{"compound": "the gas-phase reaction Zr(tBu)4 → Zr(tBu)3 + tBu", "method": "a collision-limit estimate on ωB97M-V//PBE0-D3(BJ)", "remark": "not checked against measurements", "common logarithm of an upper bound on the high-pressure-limit rate constant in s⁻¹ at 200 °C": -7.0, "common logarithm of an upper bound on the high-pressure-limit rate constant in s⁻¹ at 300 °C": -2.0, "common logarithm of an upper bound on the high-pressure-limit rate constant in s⁻¹ at 400 °C": 1.5}
{"compound": "gas-phase reaction ZrCp2(OiPr)2 → ZrCp2(OiPr) + OiPr", "method": "a collision-limit estimate on ωB97M(2)//PBE0-D3(BJ)", "remark": "not checked against measurements", "common logarithm of an upper bound on the high-pressure-limit rate constant in s⁻¹ at 200 °C": -24.3, "common logarithm of an upper bound on the high-pressure-limit rate constant in s⁻¹ at 300 °C": -16.4, "common logarithm of an upper bound on the high-pressure-limit rate constant in s⁻¹ at 400 °C": -10.8}
{"compound": "gas-phase reaction MnCp(CO)2(NMe3) → MnCp(CO)2 + NMe3", "method": "a collision-limit estimate on ωB97M(2)//PBE0-D3(BJ)", "remark": "not checked against measurements; far from the other functionals; a ground state's spin is unsure", "common logarithm of an upper bound on the high-pressure-limit rate constant in s⁻¹ at 200 °C": -2.1, "common logarithm of an upper bound on the high-pressure-limit rate constant in s⁻¹ at 300 °C": 1.9, "common logarithm of an upper bound on the high-pressure-limit rate constant in s⁻¹ at 400 °C": 4.6}
{"compound": "the gas-phase reaction CoCp(CO)(NCMe) → CoCp(CO) + MeCN", "system": "NCMe: acetonitrile", "method": "a collision-limit estimate on ωB97M(2)//PBE0-D3(BJ)", "remark": "not checked against measurements; far from the other functionals; a ground state's spin is unsure", "common logarithm of an upper bound on the high-pressure-limit rate constant in s⁻¹ at 200 °C": -2.3, "common logarithm of an upper bound on the high-pressure-limit rate constant in s⁻¹ at 300 °C": 1.2, "common logarithm of an upper bound on the high-pressure-limit rate constant in s⁻¹ at 400 °C": 3.7}
{"compound": "gas-phase reaction [YF3]2 → 2 YF3", "method": "a collision-limit estimate on r2SCAN-D4//PBE0-D3(BJ)", "remark": "not checked against measurements", "common logarithm of an upper bound on the high-pressure-limit rate constant in s⁻¹ at 200 °C": -9.3, "common logarithm of an upper bound on the high-pressure-limit rate constant in s⁻¹ at 300 °C": -4.5, "common logarithm of an upper bound on the high-pressure-limit rate constant in s⁻¹ at 400 °C": -1.1}
{"compound": "the gas-phase reaction Ta(GeH3)Cl4 → TaCl4 + GeH3", "method": "a collision-limit estimate on ωB97M(2)//PBE0-D3(BJ)", "remark": "not checked against measurements", "common logarithm of an upper bound on the high-pressure-limit rate constant in s⁻¹ at 200 °C": -2.3, "common logarithm of an upper bound on the high-pressure-limit rate constant in s⁻¹ at 300 °C": 1.1, "common logarithm of an upper bound on the high-pressure-limit rate constant in s⁻¹ at 400 °C": 3.5}
{"compound": "gas-phase reaction MoCl4(NMe2) → MoCl4 + NMe2", "method": "a collision-limit estimate on ωB97M-V//PBE0-D3(BJ)", "remark": "not checked against measurements; unsure, as CCSD(T) disagrees", "common logarithm of an upper bound on the high-pressure-limit rate constant in s⁻¹ at 200 °C": 1.1, "common logarithm of an upper bound on the high-pressure-limit rate constant in s⁻¹ at 300 °C": 4.1, "common logarithm of an upper bound on the high-pressure-limit rate constant in s⁻¹ at 400 °C": 6.2}
{"compound": "gas-phase reaction Cu(hfac)2(py) → Cu(hfac)2 + pyridine", "system": "hfac: hexafluoroacetylacetonato, py: pyridine", "method": "a collision-limit estimate on ωB97M-V//PBE0-D3(BJ)", "remark": "not checked against measurements", "common logarithm of an upper bound on the high-pressure-limit rate constant in s⁻¹ at 200 °C": 9.5, "common logarithm of an upper bound on the high-pressure-limit rate constant in s⁻¹ at 300 °C": 11.0, "common logarithm of an upper bound on the high-pressure-limit rate constant in s⁻¹ at 400 °C": 12.0}
{"compound": "gas-phase reaction Li(OAc) → Li + OAc", "method": "a collision-limit estimate on r2SCAN-D4//PBE0-D3(BJ)", "remark": "not checked against measurements", "common logarithm of an upper bound on the high-pressure-limit rate constant in s⁻¹ at 200 °C": -34.8, "common logarithm of an upper bound on the high-pressure-limit rate constant in s⁻¹ at 300 °C": -25.8, "common logarithm of an upper bound on the high-pressure-limit rate constant in s⁻¹ at 400 °C": -19.5}
{"compound": "gas-phase reaction MoO2(tBu-amd)2 → MoO2(tBu-amd) + tBu-amd", "system": "tBu-amd: N,N'-di-tert-butylacetamidinato", "method": "a collision-limit estimate on PBE0-D3(BJ)", "remark": "not checked against measurements", "common logarithm of an upper bound on the high-pressure-limit rate constant in s⁻¹ at 200 °C": -2.3, "common logarithm of an upper bound on the high-pressure-limit rate constant in s⁻¹ at 300 °C": 2.1, "common logarithm of an upper bound on the high-pressure-limit rate constant in s⁻¹ at 400 °C": 5.2}
{"compound": "the gas-phase reaction Ru(C4H6)(CO)3 → Ru(C4H6)(CO)2 + CO", "system": "C4H6: butadiene", "method": "a collision-limit estimate on r2SCAN-D4//PBE0-D3(BJ)", "remark": "not checked against measurements", "common logarithm of an upper bound on the high-pressure-limit rate constant in s⁻¹ at 200 °C": -1.7, "common logarithm of an upper bound on the high-pressure-limit rate constant in s⁻¹ at 300 °C": 1.8, "common logarithm of an upper bound on the high-pressure-limit rate constant in s⁻¹ at 400 °C": 4.2}
{"compound": "gas-phase reaction [CuMe]2 → 2 CuMe", "method": "a collision-limit estimate on CCSD(T)//PBE0-D3(BJ)", "remark": "not checked against measurements", "common logarithm of an upper bound on the high-pressure-limit rate constant in s⁻¹ at 200 °C": 0.9, "common logarithm of an upper bound on the high-pressure-limit rate constant in s⁻¹ at 300 °C": 3.5, "common logarithm of an upper bound on the high-pressure-limit rate constant in s⁻¹ at 400 °C": 5.3}